DFT results

Compound  Symmetry  System  Method  Remark  Result  lab value
CuTiGe(010) surface  Pnma, No. 62  3.8 Å thick  DFT (LDA)  doubtful: it includes the strain energy of another functional's geometry  γ_surf 1.93 J/m^2  -
La2CrO6  C2/c, No. 15  -  optB88-vdW  doubtful: it includes the strain energy of another functional's geometry  heat of formation -3.14 eV/atom  -
NaAgF6  R-3, No. 148  K(Na) defect, site fraction 1/4  B1WC  -  calculated largest energy gap near the Fermi level 3.190 eV; calculated energy gap between occupied and unoccupied states 3.190 eV  -
NiSi  Pmmn, No. 59  -  DFT (LDA)  doubtful: it includes the strain energy of another functional's geometry  heat of formation -0.57 eV/atom  NiSi (Pnma): formation enthalpy -20.6 kcal/mol (298 K)
Co2AuCuSn4(10-10) surface  P-3m1, No. 164  10.5 Å thick  hybrid DFT (HSE06)  doubtful: it includes the strain energy of another functional's geometry  γ_surf 1.11 J/m^2  -
Y2GaSi2  P4/mbm, No. 127  Zn(Ga) defect, site fraction 1/6  DFT (PBEsol)  -  substitutional energy 0.08 eV  -
CoPd7Pt  Imm2  -  PET-OMat-S (machine-learned potential)  -  volume per atom 14.9 Å³/atom  -
Mo6C5  C2/m  -  DFT (r2SCAN)  -  heat of formation -0.01 eV/atom  -
MgPtIn(110) surface  F-43m, No. 216  13.4 Å thick  hybrid DFT (HSE06)  -  D(E) averaged from about 0.2 eV below to about 0.2 eV above E_F 0.456 states/eV per atom  -
BaIn2Ga(010) surface  Amm2, No. 38  10.1 Å thick  HSEsol  -  workfunction 3.55 eV  -
In3Ga4AlN8  Pm, No. 6  In(i)[0] defect, 32-atom cell, μ_i = μ_i(pure element)  DFT (PBEsol)  -  formation enthalpy 6.33 eV  -
EuMg2Sb2  P-3m1  La substituting for Eu, 1 in 6  DFT (PBEsol)  doubtful  D(E) averaged from about 0.4 eV below to about 0.4 eV above E_F 1.028 states/eV per atom  -
PtCu8  I4/mmm, No. 139  O(i)[0] defect, 27-atom cell, μ_i = μ_i(pure element)  MACE-MPA-0 (machine-learned potential)  -  formation enthalpy 0.00 eV  -
InGaPSb(11-20) surface  P3m1, No. 156  4.2 Å thick  PET-MAD-S 1.6 (machine-learned potential)  -  γ_surf 0.30 J/m^2  -
Hf3Zr3CoAl2  P-62m, No. 189  -  mBEEF  -  volume per atom 19.3 Å³/atom  -
LiBi3O4At2(110) surface  Amm2, No. 38  5.9 Å thick  hybrid DFT (HSE06)  -  CBM depth below vacuum 3.01 eV  -
Cu4MnTe4  I-42m  (001) surface, 11.8 Å film  DFT (PBEsol)  -  workfunction 4.56 eV  -
Fe3As(111) surface  Pm-3m, No. 221  8.3 Å thick  DFT (PBEsol)  -  D(E) averaged from about 0.2 eV below to about 0.2 eV above E_F 0.959 states/eV per atom; spin polarisation of the electronic states near the Fermi level -8.26 %; maximum atom-resolved spin moment 2.309 μB; spin-orbit-induced magnetic anisotropy energy (positive for an easy axis) 0.027 meV per atom; E_MCA/A of the film (> 0 for easy axis) 0.314 mJ/m²; orbital moment of the most magnetic element 0.054 μB  -
LiYbW2O8  P2/c, No. 13  N(O) defect (site 1 of 4), site fraction 1/32  DFT (PBEsol)  doubtful  D(E) averaged from about 0.4 eV below to about 0.4 eV above E_F 1.407 states/eV per atom  -
Sr2PdNi3Sn4  P-4m2, No. 115  Sn(i)[0] defect, 30-atom cell, μ_i = μ_i(pure element)  PET-MAD-S 1.6 (machine-learned potential)  -  formation enthalpy 1.76 eV  -
PbSbO2I  P21/m, No. 11  -  DFT (r2SCAN)  -  Voigt–Reuss–Hill shear modulus 12.27 GPa; E_Hill 31.79 GPa; Voigt-Reuss-Hill Poisson ratio ν_VRH 0.295; longitudinal sound velocity v_l (polycrystalline) 2.538 km/s; S-wave velocity of the polycrystalline material 1.369 km/s  -
Be2Nb3  P4/mbm, No. 127  Mn(Nb) defect (12-fold site), site fraction 1/18  MACE-MPA-0 (machine-learned potential)  -  substitutional energy 0.39 eV  -
YPt2Ge  P63/mmc, No. 194  -  DFT (PBEsol)  -  bulk modulus K 152 GPa  -
ZrTi4S10  P-3m1  Se substituting for S (site 3 of 5), 1 in 30  rVV10  doubtful: the average over energy may be far from the value at the Fermi level itself, and can even change the other way  D(E) averaged from about 0.4 eV below to about 0.4 eV above E_F 0.255 states/eV per atom  -